DFT results

| Crystal | Symmetry | Functional | Remark | Result |
|---|---|---|---|---|
| PrNHCl | Pnma | rev-vdW-DF2 | 4f moments left out | net magnetic moment μ 0.00 μB per atom |
| LiAuBi | F-43m | the Boltzmann equation for a metal (on r²SCAN's electron-phonon coupling, with PBEsol's spin-orbit correction) | - | electron MFP at 300 K 7.57 nm; intrinsic (phonon-limited) resistivity ρ$_e$-ph at T = 300 K (r²SCAN plus SOC correction, if any) 21.57 μΩ-cm; ρ(300 K) for 8 nm × 8 nm wire (r2SCAN, SOC-corrected where applicable) 34.1 μΩ-cm; Drude relaxation time at 300 K (r2SCAN, with any spin-orbit correction) 9.2 fs; ρ$_{max}$/ρ$_{min}$ over directions (r2SCAN, SOC-corrected where applicable) 1.00; electrical resistivity due to phonon scattering at 300 K in the direction of highest conductivity (r²SCAN plus any spin-orbit coupling correction) 21.57 μΩ-cm |
| tetragonal Ca3ErPd4 | P4/mmm | DFT (r2SCAN) | - | incompressibility 66 GPa |
| BaGeTeO6 | P312 | r²SCAN+U | - | shear modulus G 50 GPa; E-modulus 129 GPa |
| FeSi4P4 | P1 | Kwant, on bands from HSE06 with spin-orbit coupling | or more, for an indirect gap, without phonons | area-specific tunnel resistance at V = 0 5 log₁₀ of Ω cm² |
| Ba$_3$Ir | Pnma | DFT (r2SCAN) | - | mean atomic volume 41.8 Å^3/atom |
| nickel(II) stannate (NiSnO$_3$) | R$\bar{3}$ | r²SCAN+U with independent particles and r²SCAN+U's gap, at long wavelengths | - | independent-particle birefringence Δn in the long-wavelength limit 0.026; independent-particle refractive index in the long-wavelength limit 2.10 |
| OsGa$_3$ | P4$_2$/mnm | r²SCAN, harmonic | - | r2SCAN wavenumber of the lowest Γ-point optical phonon (negative when imaginary) 71 cm-1; highest optical phonon frequency at the Gamma point calculated with r2SCAN without LO/TO splitting 307 cm-1; r2SCAN minimum phonon frequency ω$_{min}$ over cell-doubling modes (< 0 if imaginary) 61 cm-1; frequency of the most unstable phonon mode from r2SCAN (negative, or 0 if all modes are stable) 0 cm-1; highest phonon frequency calculated with r2SCAN 330 cm-1; mean vibrational frequency from the r²SCAN functional 164 cm-1 |
| strontium indium oxide (SrIn$_2$O$_4$) | Pnma | Boltzmann equation in r²SCAN | - | proportion of κ$_L$ due to wave-like phonon tunnelling at 300 K (Boltzmann equation, r2SCAN) 6.04 %; κ$_L$,max/κ$_L$,min at 300 K (r2SCAN, BTE) 2.03; lowest directional κ$_L$ at 300 K (r2SCAN, phonon BTE) 5.18 W/m·K; mean relative spectral width of the phonon modes at 300 K from Boltzmann transport theory at the r²SCAN level 2.04 %; r2SCAN BTE lattice thermal conductivity at 300 K, averaged over x, y and z 7.11 W/m·K |
| BiScS$_3$ | R3c | r²SCAN, of the electrons alone, at long wavelengths | - | birefringence δ 0.121; RI 3.061 |
| RuZn | P$\bar{6}$m2 | DFT (r2SCAN) | - | maximum local magnetic moment 0.92 μ_B; spontaneous magnetization 0.40 T; modulus of the electron spin polarization P(E$_F$) 23 %; energy of the lowest non-ferromagnetic order relative to the ferromagnetic state 7 meV per magnetic atom |
| K3DyAs2S8 | C2/c | HSE06+D3 | 4f levels left out | calculated electronic band gap 2.78 eV |